Computed values

crystal; case; method; remark; result
SiO2 on (111)-oriented Si; "Si atom (bonded to 4 Si at 2.36 to 2.42 Å; 2.4 Å from the defect's centre; 1.5 Å into the Si from the interface) at a Si vacancy (charge 0; 0.9 Å into the Si from the interface) in a stack"; r2SCAN ΔSCF on HSE06 geometries; "atoms' shifts narrowly missed their lab check; one small model of the interface; the frozen core made Si's shifts 12% too large in test molecules"; Si 2p core-level shift relative to the same atom in the defect-free structure -0.03 eV
nitrided SiO2 on the (11-20) face of 4H-SiC; "Si atom (bonded to 1 H at 1.80 Å and 4 C at 1.89 to 1.93 Å; bonded to the added H; 5.3 Å into the 4H-SiC from the interface) at interstitial H (charge -1; 6.8 Å into the 4H-SiC from the interface) in a stack"; HSE06 ΔSCF; "atoms' shifts narrowly missed their lab check; one small model of the interface; the frozen core made Si's shifts 12% too large in test molecules"; EB(Si 2p) − ⟨EB⟩(Si 2p inside defect-free 4H-SiC) -0.66 eV
SiO2 on Si0.75Ge0.25(110) strained to Si; "Si atom (bonded to 4 Si at 2.35 to 2.42 Å; 1.3 Å from the defect's centre; 0.5 Å into the Si0.75Ge0.25 from the interface) at an O vacancy (charge 0; 0.6 Å into the amorphous SiO2 from the interface) in a stack"; HSE06 ΔSCF; "atoms' shifts narrowly missed their lab check; one small model of the interface; the frozen core made Si's shifts 12% too large in test molecules"; ΔEB(Si 2p) with respect to the mean EB inside the Si0.75Ge0.25 without the defect 0.03 eV